When Tl<sub>2</sub>Ti<sub>2</sub>O<sub>7</sub> (#12) is calculated with r2SCAN, the computed direct band gap is 2.219 eV. When C<sub>3</sub>H<sub>12</sub>AlN (#160) (under 3 GPa) is calculated with SCAN+rVV10 (remark: doubtful), the direction-averaged hole mass m<sub>h</sub> (harmonic mean) is 2.225 m₀.